At the HSE06 level, La4Zn2In (R-3m) shows a frequency of the lowest Γ-point optical mode (negative values denote imaginary frequencies) of 30.50 cm-1.
According to WC, monoclinic BaTeCl$_{6}$ (C2, no. 5) (remark: doubtful) has a frequency of the lowest Γ-point optical mode (negative values denote imaginary frequencies) of -28.37 cm-1.
According to PBEsol, tetragonal Pt$_{4}$Co$_{4}$Al (I4/mmm, no. 139) has a frequency of the lowest Γ-point optical mode (negative values denote imaginary frequencies) of 92.60 cm-1.
According to HSE06, trigonal AgCu$_{3}$Al$_{6}$ (P3m1, no. 156) has a frequency of the lowest Γ-point optical mode (negative values denote imaginary frequencies) of 66.64 cm-1.
According to PET-OMAD-S (machine-learned potential), tetragonal Sc$_{5}$In$_{4}$Ga (P4/mmm, no. 123) has a frequency of the lowest Γ-point optical mode (negative values denote imaginary frequencies) of 47.35 cm-1.
At the PBEsol level, orthorhombic Ru$_{2}$Ni$_{4}$CoCu (C222, no. 21) shows a frequency of the lowest Γ-point optical mode (negative values denote imaginary frequencies) of 114.7 cm-1.
At the rigid-ion Morse (force field) level, TiSiO4 (P21) shows a frequency of the lowest Γ-point optical mode (negative values denote imaginary frequencies) of 48.72 cm-1.
According to PBEsol, LaMnNP (P4/nmm) has a frequency of the lowest Γ-point optical mode (negative values denote imaginary frequencies) of 111.6 cm-1.